Computed values

With PBE0-D3(BJ) on r2SCAN+rVV10 geometries, we obtain for the reaction Na-O + H2 → Na-H + H-O of one molecule with one Na-O bond in non-crystalline Na$_2$Si$_2$O$_5$ (at a representative 2.23 Å Na–O bond, with the attacked Na coordinated by 5 O, and the leaving O by 1 Si and 3 Na at 97°, 97° and 134° to that bond) (remark: the same calculation in r2SCAN+rVV10 missed its lab check on reaction energies; a learned potential made the glass; other bonds change too; the search is unsure in glasses with a metal; the attacked bond doesn't fully break) a reaction energy (from the free gas and the empty glass, negative if favourable) of 1.53 eV.